Compound; Space group; System; Functional; Remark; Result
WF6 adsorption on Si0.5Ge0.5(100), each dimer OH-terminated at Si and H-terminated at Ge, in an alternating (zigzag) arrangement along the row; -; non-dissociative adsorption, θ = 0.82 nm⁻²; HSE06-D3//r2SCAN+rVV10; "not checked against measurements; one random arrangement of the alloy"; adsorption energy (negative if bound) -0.59 eV
gaseous InMeEt; -; name: ethyl(methyl)indium; PBE0-D3(BJ)//ωB97X-D3(BJ); not checked against measurements; "vertical ionization energy 6.67 eV; adiabatic ionization energy 5.73 eV; vertical electron affinity 0.73 eV; adiabatic electron affinity 1.17 eV; anion vertical detachment energy 1.37 eV"
gas-phase electron-impact dissociative ionization GeClBr3 + e⁻ → Cl⁺ + GeBr3 + 2e⁻; -; -; B2GP-PLYP-D3(BJ)//ωB97X-D3(BJ); not checked against measurements; thermochemical threshold energy at 0 K 16.51 eV
MoSi2; I4/mmm; Ta on Mo's site; LAK + defect scattering theory; "not checked against measurements; only the initial slope, as a whole at.% may add far less; may not be converged with the cell's size"; residual resistivity in the dilute limit (averaged over directions) 32.4 μΩ cm per at.%
CH2CHCHO(ads) on Rh(111); -; -; optB88-vdW//rev-vdW-DF2; the same calculation in rev-vdW-DF2 missed its lab check; "adsorption energy (negative if bound) -2.05 eV; formation energy (against CH4(g), H2O(g) and H2(g)) 2.43 eV"
O vacancy in the vicinity of the a-InGaZnO4/a-SiO2 interface (model no. 2); -; distance to interface 1 = 1.7 Å, in a-SiO2, Si coordination number 2; HSE06 hybrid DFT; "one site in one model; includes a wider rearrangement of the stack; not converged with the cell's size; this method missed its lab check; includes rebonding"; mass-weighted displacement ΔQ between the charge states (+2/0) 25.0 amu^½ Å
a-SiCN:H (39 at.% H, Si36N22C28H54); -; one HF molecule; r2SCAN+rVV10; "not checked against measurements; the glass is a bond-switching model; for the intact gas, which may also react with the glass"; "solution energy at the lowest site (from the free gas, negative if bound, median over 5 cells) -0.80 eV; solution energy at the lowest site with zero-point energy (from the free gas, negative if bound, median over 5 cells) -0.76 eV"
pentamolybdenum trisilicide; No. 140; V_Mo-V_Si divacancy; PBEsol + transition-state theory with r2SCAN vibrations; "the same calculation in r2SCAN missed its lab check on diffusion in compounds; a lower path may exist"; log10 of the defect's own diffusion coefficient in cm²/s at 300 °C (in the basal plane) -26.4
polar orthorhombic (Pca21) ZrO2 with Ni on 3.12% of the cation sites and compensating vacancies on 1.56% of the O sites; -; cell and ions relaxed to zero stress, single Zr31NiO63 SQS cell; r2SCAN+rVV10; -; "mean Bader charge of Ni 1.28 e; mean Bader charge of Zr 2.69 e; mean Bader charge of O -1.34 e"
iridium (211) substrate carrying an adsorbed layer of atomic aluminum; -; A = 1.09 nm²; rev-vdW-DF2; lies above a mixture of thinner and denser layers in rev-vdW-DF2; "work function (9.1 per nm²) 4.52 eV; mean Bader charge per adsorbate (9.1 per nm²) 1.31 e; work function (11.9 per nm²) 4.35 eV; work function (12.8 per nm²) 4.34 eV; mean Bader charge per adsorbate (12.8 per nm²) 1.18 e"
gas-phase electron-impact dissociative ionization Co(SiH3)(CO)4 + e⁻ → CO⁺ + Co(SiH3)(CO)3 + 2e⁻; -; -; r2SCAN-D4//ωB97X-D3(BJ); not checked against measurements; thermochemical threshold energy at 0 K 15.57 eV
antipolar orthorhombic (Pbca) ZrO2 with Al on 12.5% of the cation sites, Ti on 6.25% of the cation sites and compensating vacancies on 3.12% of the O sites; -; stress-free, one quasi-random Zr26Al4Ti2O62 cell; DFT-LDA; not checked against measurements; energy relative to the polar Pca21 phase 3.0 meV per formula unit
CCCCC* ⟶ CCCC* + C* dissociation on the Si-terminated (111) facet of TiSi2 (C54 phase); -; -; rev-vdW-DF2; "the surface itself rearranges; the barrier may be too low, as DFT didn't follow the whole path"; "C-C distance in the transition state (breaking bond) 2.32 Å; magnitude of the transition state's imaginary frequency (rigid slab) 163 cm-1; net Bader charge on the adsorbate in the transition state -6.16 e; zero-point correction to the forward barrier -0.05 eV"
amorphous In-Ga-O with In:Ga = 1:1; -; "O atom (bonded to 1 In and 2 Ga; 3.58 Å from the defect) at interstitial H (charge +1; as a hydroxyl; nearest metals In at 2.6 Å, In at 2.7 Å, Ga at 2.8 Å, In at 2.8 Å and Ga at 2.9 Å)"; r2SCAN meta-GGA; "such values missed their lab check; a learned potential made the glass"; "quadrupole coupling C_Q of ¹⁷O 5.59 MHz; field-gradient asymmetry η 0.29"
ferroelectric orthorhombic (Pca2_1) Hf0.5Zr0.5O2(001) sandwiched between short-circuited Si-terminated MoSi2(001) electrodes; -; 8 cation planes thick, ordered alloy, tetragonal MoSi2 strained to fit the film, abrupt single-domain model, polarization counted from cubic fluorite, polarized from bottom to top, with one O moved from the film's outermost layer into the electrode at the bottom interface, one per 53 Å², neutral cell; r2SCAN+rVV10; "not checked against measurements; an unfinished lab check has two electrodes in the wrong order"; energy to move that O into the electrode 3.76 eV
layered hexagonal polymorph of AlN (kept unbuckled) with scandium on 16.7% of all metal sites and every other basal plane left dopant-free; -; no external stress, supercell composition Al40Sc8N48; HSE06 on r2SCAN+rVV10 geometries; not checked against measurements; energy relative to the wurtzite phase 148.4 meV per formula unit
dissociative electron capture by gaseous Sn(OH)3 to form the Sn(OH)2⁻ anion and neutral OH; -; -; PBE0-D3(BJ)//ωB97X-D3(BJ); not checked against measurements; thermochemical threshold energy at 0 K 1.21 eV
pyrrole adsorbed on bare RuAl(110); -; non-dissociative adsorption, θ = 1.00 nm⁻²; r2SCAN+rVV10; -; "net Bader charge on the adsorbate -0.69 e; work function change on adsorption -1.00 eV"
amorphous Si3N4 with 4.3 NH2 and 4.3 NH per 100 Å² of surface; -; reaction Ru(C6H6)(chd) → Ru(C6H6)* + chd (Ru(C6H6)(chd) = (benzene)(1,3-cyclohexadiene)ruthenium), supercell area of 1.16 nm²; rev-vdW-DF2//r2SCAN+rVV10; "not checked against measurements; its edge-sharing tetrahedra may be unusually reactive; one patch of a glass that a learned potential made; the slab has a lower form"; reaction energy (from the separated reactants to the separated products) 1.70 eV
gaseous GaMe2(OSiMe3); -; name: dimethyl(trimethylsiloxo)gallium; ωB97M-V//ωB97X-D3(BJ); -; "Ga 4p share of the extra electron's orbital in the relaxed anion 46 %; Ga 4s share of the extra electron's orbital in the relaxed anion 19 %; C 2p share of the extra electron's orbital in the relaxed anion 10 %; H 1s share of the extra electron's orbital in the relaxed anion 6 %; C 2s share of the extra electron's orbital in the relaxed anion 4 %; O 2p share of the extra electron's orbital in the relaxed anion 4 %"
AlN(10-10), with one NH2 on each top Al and one H on each top N, after adsorbing 4.3 HF per nm²; -; removal of one surface atom as AlF3(g), cell area 0.93 nm²; rev-vdW-DF2//r2SCAN+rVV10; "not checked against measurements; an upper bound"; removal energy (at the easiest site found, with any ligands taken from the surface) 7.82 eV
carbon; No. 227; nearest-neighbor C(i)–Si(C) pair, defect charge -2, Cs point symmetry; PBEsol at r2SCAN's lattice; -; bond length C-C (the shortest at the defect) 1.328 Å
gas-phase reaction V(NtBu)(OH)3 → V(NtBu)(OH)2 + OH; -; -; PBE0-D3(BJ); not checked against measurements; "bond dissociation enthalpy at 298 K 380.9 kJ/mol; reaction entropy at 298 K and 1 bar 186 J/(mol K)"
tricarbonyl(2,3-dimethylbutadiene)ruthenium adsorbed on amorphous SiO2 with 2.1 OSiMe3 and 2.1 OH per nm²; -; non-dissociative adsorption, θ = 0.69 nm⁻²; HSE06-D3//r2SCAN+rVV10; "not checked against measurements; one small patch, and a learned potential made the glass; the surface is metastable, as it has a lower form"; adsorption energy (negative if bound) -0.81 eV
clean InP(110); -; "reaction SiH4(g) → SiH3* + H* (dissociative adsorption; SiH3 goes to the P atom and H to the In atom) at two bonded surface atoms (bare In and bare P), 1.47 nm² cell"; r2SCAN+rVV10; -; "zero-point correction to the activation barrier (from the adsorbed state) -0.04 eV; zero-point correction to the transition-state energy (relative to the separated reactants) 0.00 eV; zero-point correction to the adsorption energy before reaction 0.03 eV; zero-point correction to the reaction energy (from the separated reactants to the product) 0.00 eV"
a-In–Ga–Zn–O with cation ratio In:Ga:Zn = 4:1:1; -; "12 non-hydroxyl O atoms (those within 4 Å of the defect) at interstitial H (charge +1; as a hydroxyl; nearest metals In at 2.4 Å, In at 2.6 Å, In at 2.7 Å, Zn at 2.7 Å and In at 3.1 Å)"; r2SCAN meta-GGA; "not checked against measurements; a learned potential made the glass; without the cell's charged background, about 0.2 eV higher per unit of positive charge"; mean initial-state O 1s binding-energy shift (relative to the same atoms without the defect) 0.15 eV
gaseous GaH2(SMe); -; name: dihydrido(methanethiolato)gallium; r2SCAN-D4//ωB97X-D3(BJ); not checked against measurements; "vertical ionization energy 9.21 eV; adiabatic ionization energy 8.79 eV; adiabatic electron affinity 0.50 eV; anion vertical detachment energy 1.32 eV"
CH3C(CH)NCHCHNC(CH2)CH3* dissociation to CH3C(CH)NCHCHNC(CH)CH3* + H* on the NiAl(110) surface exposing both Al and Ni; -; -; rev-vdW-DF2; -; "C-H distance in the transition state (breaking bond) 1.70 Å; magnitude of the transition state's imaginary frequency (rigid slab) 806 cm-1; net Bader charge on the adsorbate in the transition state -2.32 e; zero-point correction to the forward barrier -0.10 eV"
gas-phase dissociative ionization e⁻ + Et2S2 → CH3CH2S⁺ (rearranged) + CH3CH2S + 2 e⁻; -; parent molecule: diethyl disulfide; CCSD(T)//ωB97X-D3(BJ); not checked against measurements; thermochemical threshold energy at 0 K 9.97 eV
gas-phase dissociative ionization e⁻ + HCOOMe → CH2OCHO⁺ + H + 2 e⁻; -; parent molecule: methyl formate; r2SCAN-D4//ωB97X-D3(BJ); -; thermochemical threshold energy at 0 K 12.04 eV
β-ZrF4(100) + 1 ZrF4 unit; -; ligand transfer F* + Al(CH3)3 → CH3* + AlF(CH3)2, which hands CH3 to the added Zr atom (originally bonded to 6 F), cell area 1.54 nm²; transition-state theory on HSE06-D3(BJ)//r2SCAN+rVV10; "r2SCAN+rVV10 missed its lab check on barriers; a lower path may exist; the products lie above the transition state"; "log10 of the rate constant of crossing the barrier in s⁻¹ (from the adsorbed state, 150 °C) 5.9; log10 of the rate constant of crossing the barrier in s⁻¹ (from the adsorbed state, 250 °C) 7.2; log10 of the rate constant of crossing the barrier in s⁻¹ (from the adsorbed state, 350 °C) 8.1"
dissociative electron capture by gaseous Mo(C6H6)(CO)3 to form the Mo(C6H6)(CO)2⁻ anion and neutral CO; -; -; PBE0-D3(BJ)//ωB97X-D3(BJ); not checked against measurements; thermochemical threshold energy at 0 K 1.13 eV